We ran GGA-PBEsol on Y3Te2S2 in #12 and found that its volume is 26.7 Å³ per atom.
We ran HSE12s on Cs3TaO4(100) surface in #121 (12.2 Å film) and found that its calculated min. direct gap is 4.248 eV.
When a neutral Hf interstitial in HfTi3N in Pmn21 (30-atom cell) is calculated with r2SCAN-L, the N(E) within ~0.4 eV of E_F is 0.781 states/eV per atom.
When the (11-20) surface of LiLa2TaO6 in R-3 (8.5 Å film) is calculated with r²SCAN (remark: doubtful: it includes the strain energy of another functional's geometry), the surface energy γ is 1.07 J/m^2.
When a neutral Sc antisite on the Cu site (ScCu) (site 3 of 3) in MgSc6Cu5 in #65 (36-atom cell) is calculated with HSE12, the N(E) within ~0.4 eV of E_F is 0.524 states/eV per atom.
We ran HSE on a neutral Pt antisite on the Ru site (PtRu) (6-fold site) in La8Ru3Pt2 in #2 (26-atom cell) and found that its N(E) within ~0.4 eV of E_F is 0.578 states/eV per atom.
When the (11-20) surface of Y2C in P-3m1 (5.3 Å film) is calculated with r²SCAN, the N(E) within ~0.2 eV of E_F is 0.744 states/eV per atom.
When a neutral Ge vacancy in Ru4Zn2GaGe in P4/mmm (32-atom cell, from the pure elements) is calculated with r²SCAN, the ΔE_f is 4.16 eV.
When CaYIr4 in #216 is calculated with LDA, the N(E) within ~0.4 eV of E_F is 0.816 states/eV per atom.
When a neutral Nb vacancy (site 5 of 5) in Nb11Mo in C2/m (36-atom cell) is calculated with r²SCAN (remark: doubtful: the result may have an error that comes from the set-up or the analysis), the average nearest-neighbor outward relaxation at the defect site is -0.052 Å.
When a two-dimensional (2D) nanosheet of ScInS3 in #11 (2 layers) is calculated with r2SCAN+D3(BJ), the electron affinity χ is 4.55 eV.
We ran r²SCAN on a Cu dopant on a Co site (CuCo) in Ir4CoAl5 in #123 (1 in 4) and found that its N(E) within ~0.4 eV of E_F is 0.190 states/eV per atom, its spin polarization P close to the Fermi level is 13.31 %, its M_tot per cell is 3.26 Bohr magnetons and its maximum site-projected spin moment is 1.129 Bohr magnetons.
When CaRh2Ge2(100) surface in #139 (8.2 Å film) is calculated with r²SCAN, the N(E) within ~0.2 eV of E_F is 0.389 states/eV per atom.
We ran r²SCAN on PdAl5 in #140 and found that its a-axis length is 6.358 Å and its c lattice constant is 9.975 Å.
When a Zn dopant on a Fe site (ZnFe) in Fe2TlSe2 in #139 (1 in 10) is calculated with r²SCAN (remark: doubtful: the cells may differ in a second way, such as a distortion that only some of them made, so their differences needn't come from the stated change), the substitutional energy is -0.99 eV.
When a Ge dopant on a B site (GeB) in GaAlBN3 in #4 (1 in 6) is calculated with MS0 (remark: doubtful: it includes the strain energy of another functional's geometry), the substitutional energy is 4.75 eV.
When a Ta dopant on a Nb site (TaNb) (next to 6 Nb and 2 Ti) in TiNb8 in #139 (1 in 24) is calculated with r²SCAN, the a-axis length is 9.889 Å, the c lattice constant is 3.297 Å, the mean dopant–neighbour distance over the 8 closest atoms is 2.857 Å and the lattice volume change on a per-atom basis is 0.003 %.
When Co6Zn2CdSi3 in #65 is calculated with r²SCAN, the volumetric mass density is 8.285 g/cm3, the average nearest-neighbor distance ⟨d_NN⟩ is 2.377 Å, the a-axis length is 3.812 Å, the unit-cell edge length b is 11.45 Å, the c lattice constant is 6.258 Å and the average nearest-neighbor distance around Zn (CN = 14) is 2.711 Å.
We ran PET-MAD-S 1.6 (machine-learned potential) on a Zn dopant on an Ir site (ZnIr) (next to 1 Cr and 11 Ir) in CrIr8 in #139 (1 in 24) and found that its substitutional energy is 0.01 eV.
We ran r²SCAN on the (110) surface of MnCoGa in I4mm (8.3 Å film) and found that its N(E) within ~0.2 eV of E_F is 0.290 states/eV per atom, its spin polarization P close to the Fermi level is 46.17 % and its maximum site-projected spin moment is 3.836 Bohr magnetons.
We ran HSE on Ni substituting for Pd in MgSc4PdCu2 in R-3m (1 in 4) (remark: doubtful: it includes the strain energy of another functional's geometry) and found that its substitutional energy is 1.13 eV.
We ran MACE-MPA-0 (machine-learned potential) on K3NbO2S2 in #42 and found that its softest optical mode frequency at q = 0 (negative if unstable) is -29.89 cm^-1.
We ran GGA-PBEsol on WO2 in #70 and found that its a-axis length is 5.600 Å, its unit-cell edge length b is 5.609 Å, its c lattice constant is 8.158 Å, its volumetric mass density is 11.19 g/cm3, its average nearest-neighbor distance ⟨d_NN⟩ is 1.982 Å and its average nearest-neighbor distance around W (CN = 6) is 2.019 Å. Experiment gives WO2 (P21/c) a density of 10.8 g/cm³.
We ran N12 on NbMo4(010) surface in #69 (9.0 Å film) and found that its calculated VBM–CBM gap is 0.00 eV.